Calculated properties

With r2SCAN+rVV10, we obtain for rhombohedral Cr2Ta2O11 [R-3m] an electron density of states mass of 4.3 m_e, an effective density of conduction states at 300 K of 2.2e+20 per cm³, a distance to the next conduction band of 0.00 eV, a hole mass of 3.1 m_e, a hole density of states mass of 11 m_e and an effective density of valence states at 300 K of 9e+20 per cm³. Calculations on monoclinic SrSnSe2 [P21/c] with r2SCAN+rVV10 yield an electron density of states mass of 0.86 m_e, an effective density of conduction states at 300 K of 2e+19 per cm³, a distance to the next conduction band of 0.09 eV, a hole mass of 0.28 m_e, a hole density of states mass of 0.41 m_e and an effective density of valence states at 300 K of 6.6e+18 per cm³. With r2SCAN+rVV10, we obtain for C14H28N2O8 [P-1] an electron density of states mass of 3.5 m_e, an effective density of conduction states at 300 K of 1.7e+20 per cm³, a distance to the next conduction band of 0.20 eV, a hole mass of 6.8 m_e, a hole density of states mass of 11 m_e and an effective density of valence states at 300 K of 9.7e+20 per cm³. Calculations on monoclinic Cs2TeS4 [C2/m] with r2SCAN+rVV10 yield an electron density of states mass of 0.71 m_e, an effective density of conduction states at 300 K of 1.5e+19 per cm³, a distance to the next conduction band of 0.47 eV, a hole mass of 1.1 m_e, a hole density of states mass of 4.8 m_e and an effective density of valence states at 300 K of 2.7e+20 per cm³. Calculations on monoclinic Pd2V2O7 [C2/c] with DFT (r2SCAN) yield an electron density of states mass of 2.2 m_e, an effective density of conduction states at 300 K of 8.1e+19 per cm³, a distance to the next conduction band of 0.15 eV, a hole mass of 3.7 m_e, a hole density of states mass of 6.0 m_e and an effective density of valence states at 300 K of 3.7e+20 per cm³. Calculations on beta-CaB4O7 with DFT (r2SCAN) yield an electron density of states mass of 2.2 m_e, an effective density of conduction states at 300 K of 8.4e+19 per cm³, a distance to the next conduction band of 0.23 eV, a hole mass of 4.2 m_e, a hole density of states mass of 7.5 m_e and an effective density of valence states at 300 K of 5.2e+20 per cm³. With r2SCAN+rVV10, we obtain for monoclinic Cs2Pb2Te2Se [C2/m] an electron density of states mass of 1.4 m_e, an effective density of conduction states at 300 K of 4e+19 per cm³, a distance to the next conduction band of 0.70 eV, a hole mass of 0.68 m_e, a hole density of states mass of 1.4 m_e and an effective density of valence states at 300 K of 4.2e+19 per cm³. With DFT (r2SCAN), we obtain for orthorhombic Mg3Al7Si4O22 [Amm2] an electron density of states mass of 5.7 m_e, an effective density of conduction states at 300 K of 3.4e+20 per cm³, a distance to the next conduction band of its spin of 0.56 eV, a distance to the conduction bottom of the other spin of 3.20 eV, a hole density of states mass of 13 m_e and an effective density of valence states at 300 K of 1.2e+21 per cm³.